Q: What does HSE give for the (010) surface of Sr2IrAuIn4 (Amm2) (11.2 Å film) (remark: doubtful: it includes the strain energy of another functional's geometry)?
A: The surface energy is 0.9 J/m2.